formula; symmetry; method; remark; result
triclinic C₇H₉N₂NaO₆; #2; r2SCAN+rVV10; -; "electrons per atom (filled shells, H 1s) 0.5; band centre from the valence band top (filled shells, H 1s) -6.98 eV"
tetragonal CuOScSe; #129; DFT-r2SCAN; -; calculated band gap 1.51 eV
tetragonal Ag₄CaGa₂; #136; DFT-r2SCAN; -; "interband ε2 (3 eV) 7.0; interband ε2 (5 eV) 5.0"
hexagonal AuCu₆Ge; #187; DFT-r2SCAN; -; "permittivity at 633 nm (ε1) -16; permittivity at 633 nm (ε2) 13"
hexagonal AgAuIn₃PdY₃; #174; DFT-r2SCAN; -; formation energy -0.78 eV per atom
GaPSe2S2; P1; r2SCAN+rVV10; -; "shear modulus 18.1 GPa; Young's modulus 44.5 GPa; Poisson ratio 0.23; density 3.73 g/cm³; hydrostatic bulk modulus 26.0 GPa; universal anisotropy index 2.8"
orthorhombic AlCa₂Zn₂; #71; DFT-r2SCAN; metallic, and in good metals electrons carry most of the heat; "bulk over shear modulus 1.43; longitudinal sound speed 5.18 km/s; transverse sound speed 3.12 km/s; mean sound speed 3.45 km/s; Debye temperature 362 K; minimum lattice thermal conductivity 0.79 W/(m K)"
monoclinic CuLa₂Pd₂; #12; DFT-r2SCAN; -; "states at the Fermi level per eV per atom of its element (La 5d) 0.90; states at the Fermi level per eV per atom of its element (La 4f) 0.075; states at the Fermi level per eV per atom of its element (Pd 4d) 0.14; states at the Fermi level per eV per atom of its element (Cu 3d) 0.080"